Calculated properties

PBEsol+DMFT at 600 K gives CaFe3O5 in Cmcm (double counting: following, kelvin: 600) a magnetic-ion contribution to the states at the poorer edge of that gap of 31 %.
PBEsol+DMFT at 600 K gives MnNbI6 in P312 (double counting: following, kelvin: 600) a magnetic-ion contribution to the states at the poorer edge of that gap of 0.0 %.
PBEsol+DMFT at 600 K gives KNaNi2O4 in C2/m (double counting: following, kelvin: 600) a magnetic-ion contribution to the states at the poorer edge of that gap of 48 %.
PBEsol+DMFT at 600 K gives Mn5O8 in Imm2 (double counting: following, kelvin: 600) a magnetic-ion contribution to the states at the poorer edge of that gap of 37 %.
PBEsol+DMFT at 600 K predicts that Li9Fe5O14 in P-1 (double counting: following, kelvin: 600) has a magnetic-ion contribution to the states at the poorer edge of that gap of 18 %.
PBEsol+DMFT at 600 K predicts that Rb2MnCl5 in Cmcm has a magnetic-ion contribution to the states at the poorer edge of that gap of 45 %.
PBEsol+DMFT at 600 K predicts that MnAs2O4 in P4_2/mbc has a magnetic-ion contribution to the states at the poorer edge of that gap of 1 %.
PBEsol+DMFT at 600 K gives FeRuO3F2 in Cc (double counting: following, kelvin: 600) a magnetic-ion contribution to the states at the poorer edge of that gap of 0.0 %.
PBEsol+DMFT at 600 K predicts that Sr3Fe2O5Br2 in I4/mmm has a magnetic-ion contribution to the states at the poorer edge of that gap of 43 %.
PBEsol+DMFT at 600 K gives LiNiO2 in P21/c (double counting: following, kelvin: 600) a magnetic-ion contribution to the states at the poorer edge of that gap of 48 %.
PBEsol+DMFT at 600 K gives FeHfCl6 in P-31c a magnetic-ion contribution to the states at the poorer edge of that gap of 4 %.
PBEsol+DMFT at 600 K gives KVCl3 in P6_3/mmc (double counting: following, kelvin: 600) a magnetic-ion contribution to the states at the poorer edge of that gap of 87 %.